According to DFT-LDA, InAlS$_3$ [R3m, No. 160] (biaxially strained by +2.25% in the (0001) plane) has an elastic strain energy of 8.131 meV/atom and a ⟨σ$_∥$⟩ (tension positive) of 2.691 GPa.

According to rigid-ion Morse (force field), ordered Mg$_{0.8}$Zn$_{0.2}$O [Immm, No. 71] (biaxially strained by -1% in the (010) plane) has an elastic strain energy of 2.035 meV/atom and a ⟨σ$_∥$⟩ (tension positive) of -3.546 GPa.